compound, space group, functional, remark, effective mass of electrons [mₑ]
Tl₂MnCl₅Br, "I4mm, tetragonal", GGA-PBEsol, -, 0.67
Y₂InCu₃O₆, "C2/m, monoclinic", SOGGA, -, 0.72
CaBi2S4, R-3m, BEEF-vdW, -, 0.31
MgPbP₂O₈, "C2/m, monoclinic", GGA-PBEsol, -, 0.68
Sc₂InAlN₄, "R3m, rhombohedral", vdW-DF-cx, -, 0.43
LiHfRhPb, "F4̄3m, cubic", r2SCAN meta-GGA, doubtful, 2.20
Mg2Zn3S2Se3, R3m, SOGGA, -, 0.15
ZnTa₂N₄, "Fd3̄m, cubic", GGA-PBEsol, doubtful: the gap is so narrow that the bands may be inverted, 0.14
SrCa₂As₂, "P3̄m1, trigonal", EV93, -, 0.73
Cs₂Rb₂OBr₂, "I4/mmm, tetragonal", r2SCAN meta-GGA, -, 0.40
SrBePH, "P3m1, trigonal", HLE17, -, 0.62
Ba₄MgS₅, "R3̄m, rhombohedral", GGA-PBEsol, -, 0.45
VNIBr₃, "P1̄, triclinic", DFT-LDA, doubtful, 3.55
Cs₂SrSn₂Se₄, "C2/m, monoclinic", GGA-PBEsol, -, 0.32
RbSnSb, R3m, HSE12, -, 0.09
Li2YScSe4, P2/m, EV93, doubtful, 0.60
TlGa₄AlP₆, "P3m1, trigonal", SG4, doubtful, 0.26
InGaSSe2, Cc, GGA-PBEsol, -, 0.22
Mg₂Pb₂S₃Se, "R3m, rhombohedral", GGA-PBEsol, -, 0.52
BaCdO₂, "R3̄m, rhombohedral", r2SCAN meta-GGA, -, 0.30
SrAuSF, "P4/nmm, tetragonal", HSE06 hybrid DFT, -, 0.36
HgZn₄S₄Te, "R3m, rhombohedral", r2SCAN+rVV10, -, 0.14
Al₆P₂AsSb₃, "P3m1, trigonal", r2SCAN meta-GGA, -, 0.26
MgGa₂SnN₄, "I4̄2m, tetragonal", GGA-PBEsol, -, 0.13